Calculated properties

La2Ba2S3OCl2 in Pm, No. 6 by B3LYP → theoretical Eg^dir 3.638 eV